{"formula": "otherwise adsorbate-free Si(001)-(2×1)", "case": "reaction Ge2H5* → GeH2* + GeH3* (decomposition of an adsorbed fragment; the group's GeH3 moves to a surface Si atom that is bonded to its site, and its Ge atom bonds to a surface Si atom that is bonded to its site) at neighbouring atoms of two dimers in one row (Si-Ge2H5 and Si-H), slab model with a 2.36 nm² lateral cell", "xc": "transition-state theory on r2SCAN+rVV10", "remark": "this method missed its lab check on barriers; a state with two lone dangling bonds may have a lower, spin-polarized form", "log10 k (k in s⁻¹) at 400 °C": 8.7, "log10 k (k in s⁻¹) at 600 °C": 9.6, "log10 k (k in s⁻¹) at 800 °C": 10.2, "log10 k (k in s⁻¹) at 1000 °C": 10.6}
{"formula": "isolated Al⁰–Co⁰ atom pair", "case": "lowest state found, referenced to the free atoms", "xc": "scalar-relativistic LDA", "remark": "not checked against measurements", "pair interaction energy at an interatomic distance of 0.15 Å [eV]": 11766.1, "pair interaction energy at an interatomic distance of 0.2 Å [eV]": 6728.8, "pair interaction energy at an interatomic distance of 0.25 Å [eV]": 4293.5, "pair interaction energy at an interatomic distance of 0.3 Å [eV]": 2816.6, "pair interaction energy at an interatomic distance of 0.35 Å [eV]": 1893.9, "pair interaction energy at an interatomic distance of 0.4 Å [eV]": 1316.8}
{"formula": "amorphous HfO2 with 6.7 OH/nm²", "case": "reaction O-H* + MoO2Cl2 → O-MoO2Cl* + HCl at a full inhibitor layer of 3-hexyne (bound by hexyne + H* → C6H11*; 2.5 per nm²), 1.19 nm² of surface per supercell", "xc": "r2SCAN+rVV10", "remark": "not checked against measurements; an unconfirmed saddle; one patch of a glass that a learned potential made", "ΔE_TS (vs. separated reactants) [eV]": 0.26, "E_TS − E_IS, with the adsorbed state as initial state (IS) [eV]": 0.70, "transition-state destabilization by the inhibitor (positive if raised), inhibited minus uninhibited surface at their respective best sites [eV]": 1.37}
{"formula": "wurtzite-type Al0.83Sc0.17N with gadolinium substituted on 16.7% of the cation sites", "case": "stress-free, Al32Sc8Gd8N48 SQS supercell, one configuration, monodomain", "xc": "r2SCAN+rVV10", "frozen-ion piezoelectric constant e33 [C m⁻²]": -0.54, "ion-relaxation contribution to e33 [C m⁻²]": 2.61, "clamped-ion elastic stiffness constant c33 [GPa]": 362}